LiZnInAsP in P3m1 was studied in HSE06, where its assured complexity factor of the holes in HSE06 equals 1.0, its assured density-of-states mass of the holes in HSE06 equals 0.45 mₑ, its complexity factor of the electrons in HSE06 equals 0.9, its electron mass in HSE06, in the lightest direction equals 0.10 mₑ, its electron mass in HSE06, in the heaviest direction equals 0.15 mₑ and its least vertical distance from the electrons' band to the next, near its edge, in HSE06 equals 0.73 eV.